Computed values

Within HSE06 hybrid DFT, a neutral Zn-on-Ca antisite (9-fold site) in Ca3Ni2Zn2Sb4 in P-3m1 (33-atom cell) is found to have an average DOS within approximately ±0.4 eV of the Fermi level of 0.364 states/eV per atom.
Within r2SCAN meta-GGA, the Sc-Ru-Ga compound ScRu2Ga2 in P4/mbm is found to have a theoretical band gap of 0.00 eV.
Within vdW-DF-cx, Pd2AgSn4 in R-3m is found to have an average DOS within approximately ±0.4 eV of the Fermi level of 0.385 states/eV per atom.
A neutral tungsten-on-molybdenum antisite (next to 3 S and 3 Te) in WMo2S5Te in P3m1 (36-atom simulation cell, with respect to the elemental phases) was studied in SG4 (remark: doubtful: it includes the strain energy of another functional's geometry), where its ΔEf equals 0.41 eV.
ordered Zn0.25Hg0.75S0.5Te0.25Se0.25 in Imm2 was studied in PET-OMAD-S (machine-learned potential), where its E_form equals -0.26 eV/atom.
Within GGA-PBEsol, a (10-10) surface slab of lanthanum indium germanide (La3In2Ge) (with a thickness of about 9 Å, orientation given in the ordered crystal's own axes) is found to have a theoretical band gap of 0.00 eV.
Within HSE06 hybrid DFT, a (10-10) film of CoPt2O6 (about 13 Å thick (on the ordered crystal's own axes), with S for the outermost O) is found to have a work function Φ of 6.21 eV.
Within r2SCAN meta-GGA, AgPSe in Pnma is found to have a mean atomic volume of 22.8 Å^3/atom.